DFT results

crystal; system; theory; remark; result
a-InGaZnO (In:Ga:Zn = 5:1:6); "O atom (neighbours Zn at 1.95 Å (which has 4 O), Zn at 1.98 Å (4 O), Zn at 2.04 Å (5 O), In at 2.21 Å (4 O); 3.39 Å from the defect) at an O vacancy (charge +1; the missing O was bonded to 1 In, 1 Ga and 2 Zn; nearest metals Ga at 1.9 Å, In at 2.0 Å, Zn at 2.0 Å, Zn at 2.8 Å and Zn at 2.9 Å)"; DFT-r2SCAN; "a learned potential made the glass; it may ionize in a larger cell; this form is never the stable one in HSE06"; "integrated s spin density within the atom's PAW sphere 0.004 electrons; p component of the local spin magnetization in the PAW sphere 0.043 electrons"
a-InGaZnO (In:Ga:Zn = 2:1:2); O atom (bonded to 2 In, 1 Ga and 1 Zn at 1.88 to 2.23 Å), undefected host, quenched structure no. 1; HSE06 on r²SCAN geometries; "such values missed their lab check; a learned potential made the glass; the sign means little, as η is near 1"; ¹⁷O quadrupole coupling constant (C_Q) 3.15 MHz
a-InGaZnO (In:Ga:Zn = 1:1:2); "Zn atom (bonded to 4 O; 3.47 Å from the defect) at an O vacancy (charge 0; the missing O was bonded to 2 In and 2 Zn; nearest metals Zn at 1.7 Å, In at 1.8 Å, In at 2.5 Å, Zn at 2.6 Å and Zn at 3.5 Å)"; DFT-r2SCAN; "such values missed their lab check; a learned potential made the glass"; "C_Q(⁶⁷Zn) 28.5 MHz; η (EFG) 0.69"
amorphous In-Zn mixed oxide with a molar In-to-Zn ratio of 1:3; "O atom (bonded to 2 In and 2 Zn; 3.91 Å from the defect) at an O vacancy holding one H (charge -1; as H on metal; the missing O was bonded to 1 In and 3 Zn; nearest metals Zn at 1.5 Å, Zn at 1.7 Å, Zn at 1.8 Å, Zn at 2.6 Å and Zn at 2.9 Å)"; DFT-r2SCAN; "such values missed their lab check; a learned potential made the glass; metals trap two of the electrons, and in HSE06 such forms are almost never as stable as charge +1; the sign means little, as η is near 1"; "¹⁷O quadrupole coupling constant (C_Q) -2.15 MHz; η (EFG) 0.96"
Ag-substituted Pt(111) (one host atom replaced in the top layer); -; r²SCAN+rVV10 on rescaled rev-vdW-DF2 geometries; the same calculation in rev-vdW-DF2 missed its lab check on pure metals; "substitution energy E_sub (Ag on the Pt site, elemental solid reference states) -0.30 eV; energy of the impurity at this site relative to the same kind of site 4.6 Å deep (negative means more stable here) -0.34 eV"
amorphous Si3N4 with 4.3 NH2 and 4.3 NH per nm²; "reaction N-H* + MoO2Br2 → N-MoO2Br* + HBr at a full inhibitor layer of acetylacetone (enol) (bound by Hacac + NH2* → C5H7O2* + NH3; 3.4 per nm²), less one molecule per cell,, 1.16 nm² cell"; HSE06-D3(BJ)//r²SCAN+rVV10; "not checked against measurements; its edge-sharing tetrahedra may be unusually reactive; one patch of a glass that a learned potential made; the slab has a lower form"; energy of the separated products relative to the separated reactants 0.40 eV
aqueous cleavage of the Hf-O bond of Hf(OH)3-OTi(OH)3 (a cluster model of doped or mixed HfO2) by HCl; 3 extra explicit H2O, [preassociated etchant] = 1 M, via initial coordination of the entering group to the metal; PBE0-D3(BJ)/SMD//B3LYP-D4; "this method missed its lab check; includes the metal's uptake of water; the metal may hold too few waters; forms with a further bridge, which can be much lower, were left out"; "ΔG of the reactant complex vs. separated reactants (25 °C) -75.9 kJ/mol; Gibbs energy of activation Δ‡G for TS1 measured from the isolated reactants (formation of the Hf-Cl bond, 25 °C) -41.3 kJ/mol; Gibbs free energy at 25 °C of intermediate Int1 (after the metal binds a new ligand other than water, before bond cleavage) referenced to the infinitely separated reactants -75.0 kJ/mol; ΔG‡(TS2, H transfer) measured from the separated reactants at 25 °C -32.6 kJ/mol; Gibbs free energy of the second intermediate (bond intact, new non-water ligand on the metal) relative to the separated reactants at 25 °C -46.1 kJ/mol; Gibbs free energy of TS3 (Hf-O bond cleavage) relative to the separated reactants at 25 °C -3.3 kJ/mol"
Si/Ti-terminated (131) surface of C54-type TiSi₂ containing one W-on-Ti point defect 4.6 Å deep; c > b > a cell setting; BEEF-vdW on rescaled rev-vdW-DF2 geometries; the same calculation in rev-vdW-DF2 missed its lab check on pure metals; substitution energy E_sub (W on the Ti site, elemental solid reference states) 0.54 eV